First-principles data

crystal, case, method, remark, initial-state gallium 1s core-electron binding energy minus its mean value in the film without defects [eV], initial-state Ga 1s core-level binding energy shift relative to the same atom in the defect-free structure [eV]
a-GaZnO (Ga:Zn = 5:1), "Ga atom (bonded to 4 O; 2.77 Å from the defect) at interstitial H (charge -1; as H on metal; nearest metals Ga at 1.7 Å, Ga at 1.8 Å, Ga at 2.8 Å, Ga at 3.0 Å and Ga at 3.6 Å)", r2SCAN, "not checked against measurements; a learned potential made the glass; usually not the lowest form at this charge; includes a lasting rearrangement of the glass; without the cell's charged background, about 0.2 eV higher per unit of positive charge; with the core hole its sign may differ", 0.11, -0.10
a-GaZnO (Ga:Zn = 1:1), "Ga atom (bonded to 4 O; 2.63 Å from the defect) at interstitial H (charge -1; as a hydroxyl; nearest metals Zn at 2.3 Å, Zn at 2.4 Å, Ga at 2.6 Å, Zn at 2.9 Å and Ga at 2.9 Å)", r2SCAN, "not checked against measurements; a learned potential made the glass; metals trap two of the electrons; includes a lasting rearrangement of the glass; without the cell's charged background, about 0.2 eV higher per unit of positive charge; with the core hole its sign may differ", -0.35, -0.47